According to r²SCAN+rVV10, a surface Si atom (bonded to 3 Co and 3 Si, and to Si of the adsorbate; level with the adsorbate-free surface's top heavy atom) beside intact adsorbed SiI4 on pristine CoSi2(111) terminated by a complete Si–Co–Si triple layer (adsorbed at an areal density of 0.91/nm²) (remark: at best metastable, as a reacted form is lower) has a min. Si-Co bond distance of 2.25 Å, a maximum Si–Co bond length of 2.28 Å, a smallest bond length d(Si–Si) of 2.51 Å, a Si-Si bond length (max) of 2.57 Å and a Si–Si bond distance to the adsorbed species of 2.43 Å.